Simulation summary

O interstitial near the amorphous La2O3/amorphous SiO2 interface, 5.3 Å into the amorphous La2O3 from interface 1, bonded to 3 La + 1 O at charge +2, bonded to 4 La at charge -2
functional: TASK
remark: one site in one model; a metastable level in HSE06; the same calculation in HSE06 missed its lab check
Et − Ev (+2/+1), a-La2O3: 1.29 eV
Et − Ev (+1/0), a-La2O3: 0.20 eV

oxygen vacancy (V_O) close to the interface between amorphous La2O3 and amorphous HfO2, 5.7 Å into the amorphous La2O3 from interface 1, at a site bonded to 4 La
functional: TASK
remark: one site in one model; a metastable level in HSE06; the glass itself may hold the carrier; not converged with the cell's size; the same calculation in HSE06 missed its lab check
Et − Ev (0/-1), a-La2O3: 3.86 eV